Computed values

Formula & Method & Result \\
\hline
O hopping along Si⁰-Si¹⁺-CH2(for O) at a Si(111)/SiO2 interface, model E (entry 21: Si-Si 2.38 Å, Si-O-Si 127°) at -1.5% strain with charge +1 & PET-MAD (a learned potential) & ΔE of the hop 1.95 eV; energy barrier for the hop 3.98 eV \\
Σ11(113) grain boundary in molybdenum with sulfur replacing the host atom at the small-volume site & PET-MAD (a learned potential) & segregation energy normalized by the number of defects -2.27 eV; excess volume per unit grain boundary area 0.474 Å \\
Ge-site Ga impurity in the amorphous overlayer of Ti₀.₅₀(Si,Ge)0.50/Si₀.₅Ge₀.₅ contact sample #4 (site #6, neighbors Ti ×7, Ge ×1, Si ×1) & a tunnelling model on r2SCAN (VASP, relaxed) & log10(contact resistivity in ohm-cm²) -8.98 \\
a-Ti₀.₅₀Si₀.₅₀/Si interface model 1 with Ga_Si in plane 3 (site 2, 4 Si in the first shell) & HSE06 with spin–orbit coupling & impurity segregation energy from the bulk -0.735 eV; change in electron Schottky barrier height 0.379 eV \\
N hopping along Si⁰-Si³⁺-S(for O) at a rough Si(001)/SiO2 interface (entry 19: Si-Si 2.35 Å, Si-O-Si 140°) & PET-MAD (a learned potential) & defect formation energy relative to the atom in c-Si -1.86 eV; energy barrier for the hop 3.17 eV \\
Σ11(113) boundary in Cu with one C interstitial (site 1) per 2-fold supercell & PET-MAD (a learned potential, grain ang: 18, relaxed ang: 13) & segregation energy normalized by the number of defects -0.675 eV; E_GB -0.161 J/m²; excess volume per unit grain boundary area 0.256 Å \\
S hopping along Si³⁺-O-Si⁴⁺ at a Si(001)/SiO2 interface, model A (across 12: Si-O-Si 140°) & PET-MAD (a learned potential) & ΔE of the hop 0.0966 eV; energy barrier for the hop 1.76 eV \\
O diffusion via the Si²⁺-BH-Si⁴⁺ pathway with BH substituted for the bridging O in the thick Si(001)/SiO₂ interface model F (across 25, Si-O-Si bond angle 159°) & HSE06 (VASP, on a learned potential's structure) & ΔE of the hop -0.285 eV; energy barrier for the hop 2.77 eV \\